At the r2SCAN+rVV10 level, a single Co adatom on Al(111) with Mg in a quarter of its top layer (remark: not checked against measurements; the adatom is metastable, as it's lower once it enters or rearranges the surface; functionals disagree on its spin; the added element's arrangement is assumed) shows a hopping diffusion barrier in the easiest direction of 0.901 eV and a barrier for exchange with a surface atom of 0.328 eV. At the RPBE level, a single Fe adatom on Rh(111) (remark: the same calculation in r2SCAN+rVV10 missed its lab check on barriers) shows a hopping diffusion barrier in the easiest direction of 0.176 eV.